At the PBE level, the (10-10) facet of 211 MAX phase Nb₂AlC (8.1-Å-thick slab) shows a ⟨d_NN⟩ of 2.297 angstrom, a distance between the top and bottom atomic planes of the slab of 6.945 angstrom and a smallest interatomic separation of 2.137 angstrom. According to PBEsol, the (111) surface of L12 LaPd3 (Pm-3m) (4.8 Å film) has a ⟨d_NN⟩ of 2.801 angstrom, a distance between the top and bottom atomic planes of the slab of 2.871 angstrom and a smallest interatomic separation of 2.747 angstrom. At the PBE level, the (100) surface of LiTiO2 (I41/amd) (4.1 Å film) shows a ⟨d_NN⟩ of 1.955 angstrom, a distance between the top and bottom atomic planes of the slab of 2.435 angstrom and a smallest interatomic separation of 1.873 angstrom. According to PBE+D3(BJ), a nanosheet of 4H-CdI₂ (P6₃mc) (1-layer) has a ⟨d_NN⟩ of 3.006 angstrom, a height difference Δz between the highest and lowest atoms of 3.484 angstrom and an a-axis lattice constant of 4.242 angstrom. According to PBEsol, the (010) facet of Bi1 Mg2 (Amm2) (3.5-Å-thick slab) has a ⟨d_NN⟩ of 2.924 angstrom, a distance between the top and bottom atomic planes of the slab of 3.963 angstrom and a smallest interatomic separation of 2.873 angstrom. According to PBE, the (11-20) facet of Cd1 Hg1 S2 (R3m) (6.3-Å-thick slab) has a ⟨d_NN⟩ of 2.510 angstrom, a distance between the top and bottom atomic planes of the slab of 4.531 angstrom and a smallest interatomic separation of 2.481 angstrom. According to PBE, the (101) facet of Co1 Ta2 (I4/mcm) (7.7-Å-thick slab) has a ⟨d_NN⟩ of 2.495 angstrom, a distance between the top and bottom atomic planes of the slab of 6.160 angstrom and a smallest interatomic separation of 2.411 angstrom. At the PBEsol level, the (11-20) surface of Hg4ZnSe5 (R3m) (6.4 Å film) shows a ⟨d_NN⟩ of 2.544 angstrom, a distance between the top and bottom atomic planes of the slab of 4.733 angstrom and a smallest interatomic separation of 2.387 angstrom. At the PBE level, the (010) facet of Pt1 Ru2 (Immm) (5.7-Å-thick slab) shows a ⟨d_NN⟩ of 2.643 angstrom, a distance between the top and bottom atomic planes of the slab of 3.800 angstrom and a smallest interatomic separation of 2.612 angstrom. At the PBEsol level, a slab model of the (111) surface of Ni1 Si2 (t ≈ 12 Å, outermost Si atoms replaced with Cu) shows a ⟨d_NN⟩ of 2.253 angstrom, a height difference Δz between the highest and lowest atoms of 10.25 angstrom and a nearest-neighbour separation between a substitutional atom and the host film of 2.306 angstrom. At the PBEsol level, the (11-20) facet of Li1 Na2 O4 Sb1 (P-6m2) (9.0-Å-thick slab) shows a ⟨d_NN⟩ of 1.993 angstrom, a distance between the top and bottom atomic planes of the slab of 8.465 angstrom and a smallest interatomic separation of 1.815 angstrom. According to PBE+D3(BJ), a nanosheet of Pt2 S1 Se5 Sn1 (Cm) (1-layer) has a ⟨d_NN⟩ of 2.502 angstrom, a height difference Δz between the highest and lowest atoms of 3.120 angstrom, an a-axis lattice constant of 3.719 angstrom and a b-axis lattice constant of 19.20 angstrom. At the PBE level, the (010) facet of Al1 As1 Ga2 Sb2 (Imm2) (4.3-Å-thick slab) shows a ⟨d_NN⟩ of 2.550 angstrom, a distance between the top and bottom atomic planes of the slab of 2.835 angstrom and a smallest interatomic separation of 2.431 angstrom. According to PBE+D3(BJ), a sheet of Pt4SeS7 (P3m1) (2 layers) has a ⟨d_NN⟩ of 2.398 angstrom, a height difference Δz between the highest and lowest atoms of 7.509 angstrom and a mean interlayer distance of 4.842 angstrom. According to PBE, the (11-20) surface of AuCuSnBi (P3m1) (8.9 Å film) has a ⟨d_NN⟩ of 2.698 angstrom, a distance between the top and bottom atomic planes of the slab of 6.820 angstrom and a smallest interatomic separation of 2.656 angstrom. According to r2SCAN, the (11-20) facet of Rb1 S2 Y1 (R-3m) (6.1-Å-thick slab) has a ⟨d_NN⟩ of 2.818 angstrom, a distance between the top and bottom atomic planes of the slab of 4.752 angstrom and a smallest interatomic separation of 2.589 angstrom.